With r2SCAN+rVV10, we obtain for fcc Ir (Fm-3m) (no spin) a formation energy of 0.00 eV per atom.